r2SCAN+rVV10 predicts that an isolated slab of 10 cation layers cut parallel to the (010) plane of β-Ga2O3 (space group C2/m) (orientation given for a 12.2 × 3.0 × 5.8 Å bulk cell, 2 × 2 nitrogen atoms replacing 2 × 3 oxygen atoms per 69 Å² cell on each face) (remark: not checked against measurements; it may have no barrier to the lower form; only metastable) has a deviation of the cation interplanar spacing d_7,8 from its bulk value (planes indexed from the higher-vacuum-level surface) of -4.4 %, a deviation of the cation interplanar spacing d_8,9 from its bulk value (planes indexed from the higher-vacuum-level surface) of 6.1 % and a deviation of the cation interplanar spacing d_9,10 from its bulk value (planes indexed from the higher-vacuum-level surface) of -25.6 %.

DFT (r2SCAN) gives the V_Al–N complex in Ta2AlC (P63/mmc) (N with 3 Al and 2 Ta neighbors) (remark: rough, from a coarse k-mesh) a relaxation volume ΔV_rel of 1.5 Å³.

hybrid DFT (HSE06) gives a barium substitutional on aluminum (Ba_Al) in ordered Ga0.25Al0.75P (P-43m) (ordered structure, atoms exchanged with the bulk elements) (remark: a lower state may be missing; not checked against measurements) a formation energy with the Fermi level at midgap of 2.87 eV, a thermodynamically stable charge state at EF = E_VBM + Eg/2 of -1 e, a formation energy at the VBM for charge state +2 of 2.19 eV, a formation energy at the VBM for charge state +1 of 2.46 eV, a formation energy at the VBM for charge state 0 of 2.98 eV and a formation energy at the VBM for charge state -1 of 4.03 eV.

rev-vdW-DF2 predicts that dissociation of adsorbed Al(CH3)F2 into Al(CH3)F* and F* on Al-terminated NiAl(100) (remark: this method puts whole depositions too far uphill) has a ΔE of reaction with adsorbates at infinite separation of 0.12 eV.

r2SCAN ΔSCF predicts that an In atom (neighbours O at 2.13, 2.18, 2.22, 2.25 and 2.41 Å; H at 1.90 Å; nearest metal Zn at 3.20 Å; 1.9 Å from the defect) at interstitial H (charge -1; as H on metal; nearest metals In at 1.9 Å, In at 2.0 Å, Ga at 3.0 Å, Ga at 3.2 Å and In at 3.4 Å) in amorphous In-Ga-Zn-O (In:Ga:Zn = 2:3:1) (remark: not checked against measurements; a learned potential made the glass; the structure isn't a minimum in HSE06; usually not the lowest form at this charge; without the cell's charged background, about 0.2 eV higher per unit of positive charge) has an In 3d XPS binding energy shift vs. the mean over In atoms in the defect-free film of 0.03 eV.

r2SCAN on HSE06 geometries gives the nitrogen-oxygen pair (N_O–O_N) in sinoite (Si2N2O) (charge +1, spin 1/2, about C1 symmetry, nucleus: N with 3 Si at 1.69 to 1.74 Å, 2.78 Å from the atom with the most spin) (remark: in a test radical the isotropic part was over 25% off the all-electron value) a ¹⁴N isotropic hyperfine coupling constant of 1.89 MHz and a nitrogen-14 anisotropic hyperfine parameter (A∥ − a)/2 of 2.35 MHz.

HSE06 on r2SCAN geometries predicts that an O atom (bonded to 4 Zn; 2.90 Å from the defect) at an O vacancy (charge 0; the missing O was bonded to 1 In and 3 Zn; nearest metals Zn at 1.6 Å, Zn at 1.8 Å, Zn at 1.8 Å, In at 2.6 Å and Zn at 3.1 Å) in amorphous In-Zn oxide (In:Zn = 1:3) (remark: such values missed their lab check; a learned potential made the glass) has an oxygen-17 quadrupolar coupling C_Q of 0.90 MHz.

RPBE predicts that diffusion of the Si vacancy along the coincidence interface of C54 TiSi2(001) with N-terminated wurtzite AlN(000-1) (interface built from 4 and 9 surface cells respectively, rotated 0.1° relative to each other, AlN strain components 2.5% and 1.9%, shortest cell edge a and longest c) (remark: the same calculation in r2SCAN missed its lab check; an idealized interface) has a defect segregation energy with respect to bulk TiSi2 (negative = bound) of -1.86 eV.

r2SCAN on r2SCAN+rVV10 geometries gives a surface Hf atom (bonded to 5 O and F, and to C of the adsorbate; 3.4 Å below the adsorbate-free surface's top heavy atom) beside intact adsorbed Ru(EtCp)2 on amorphous HfO2 with a surface fluorine density of 6.7 nm⁻² (coverage 0.84 × 10¹⁴ cm⁻²) (remark: one small patch, and a learned potential made the glass; the surface is metastable, as it has a lower form; less sure, as electrons probably drifted into a level that the hole pulls down) a q_Bader(Hf) with the core hole (hole charge included) of 2.73 e.

DFT (r2SCAN) predicts that an isolated [2-1-10] nanowire with a diameter of 1.17 nm, made of VSi2 (P6222) (39-atom V13Si26 repeat unit, axial transport at 300 K) (remark: not checked against measurements; partly reconstructed from the ideal cut; magnetic here, unlike the bulk, perhaps spuriously) has a ballistic conductance at E − EF = -0.2 eV of 4.30 G₀, a ballistic conductance at E − EF = -0.1 eV of 4.11 G₀, a ballistic conductance at E − EF = +0.1 eV of 3.17 G₀ and a ballistic conductance at E − EF = +0.2 eV of 3.30 G₀.

LC-ωPBE-D3(BJ)/SMD//B3LYP-D4 with no outer waters predicts that the aqueous conversion of [Cu(C6H6NO6)(H2O)2]⁻ (octahedral, doublet, ligand bound by 1 amine N and 3 carboxyl O) to [Cu(C6H6NO6)(H2O)2]⁻ (square pyramidal, doublet, ligand bound by 1 amine N and 2 carboxyl O) (ligand, in any protonation state: nitrilotriacetate) (remark: not checked against measurements) has a standard-state Gibbs free energy change (25 °C) of 15.0 kJ mol⁻¹.

DFT (r2SCAN) predicts that an O atom (bonded to 3 Ga and 1 Zn at 1.91 to 2.17 Å) in amorphous In-Ga-Zn-O (In:Ga:Zn = 1:4:1) (no defects, quench #7) (remark: such values missed their lab check; a learned potential made the glass) has an oxygen-17 quadrupolar coupling C_Q of -1.49 MHz and a quadrupolar asymmetry of 0.52.

DD-PBE0 on HSE06 geometries predicts that the aluminum-copper pair (Al_Zn–Cu_Zn) in wurtzite ZnO (charge +1, spin 1/2, about Cs symmetry, nucleus: Cu with 4 O at 1.92 to 2.18 Å, part of the defect and with the most spin) has a Voronoi atomic spin population ρ of 0.778 electrons.

DD-r2SCAN predicts that Rh on Ga's site in zinc-blende GaP (F-43m) (net spin 0 μB at charge +2 and 1 μB at charge +1) (remark: such values missed their lab check) has a vertical transition energy for radiative electron capture, initial charge state +2 of 2.04 eV and a vertical optical transition energy for hole ionization at q = +2 of 0.31 eV.

DD-PBE0 on HSE06 geometries predicts that the beryllium-tin pair (Be_C–Sn_C) in C (Fd-3m) (charge -1, spin 1/2, about C3v symmetry, nucleus: C with 4 C at 1.52 to 1.57 Å and 1 Be at 2.06 Å, 2.06 Å from the atom with the most spin, mean of 3 alike) has an isotropic HFCC for ¹³C of 22.2 MHz, a dipolar ¹³C hyperfine coupling constant T (A∥ = a_iso + 2T) of 2.08 MHz and a Voronoi atomic spin population ρ of 0.023 electrons.

rev-vdW-DF2 predicts that the band of the antisymmetric Si-C stretch of CH3 bonded to Si (mixed with the motion of the slab's own bonds; rock of CH3 bonded to Si; 2 modes per cell) at the reacting site before the step O-SiMe3* + HfCl4 → O-HfCl3* + SiMe3Cl (earlier: SiMe3(NMe2) binds at O-H and loses NMe2 as HNMe2) on α-cristobalite SiO2(101) with 4.9 single silanols per nm² (1.6 nm² cell) has an average length of the stretching bonds of 1.870 Å.